Calculations on a Hᵢ center in NaMg₄P₃ (space group R3̄m) with DFT-r2SCAN yield a change of the cell's net moment with one H atom added of 0.00 μB.
With DFT-r2SCAN, we obtain for interstitial H in IrZn4 (space group I4/m) a change of the cell's net moment with one H atom added of 0.00 μB.